Calculated properties

PBEsol+D3 predicts that Al6P5As (No. 156) (at 2 GPa) has an electron effective mass of 0.31 mₑ.